Computed values

Q: What does HSE06 give for a near-interface O vacancy in SiO2/Si3N4 (layer: amorphous SiO2, distance from interface 1: 5.1 Å, bonded atoms: 2 Si) (remark: one site in one model; shallow levels aren't counted; includes a wider rearrangement of the stack)?
A: The stable charge with the Fermi level at the VBM of amorphous Si3N4 is 2 e and the stable charge with the Fermi level at the CBM of amorphous Si3N4 is 0.00 e.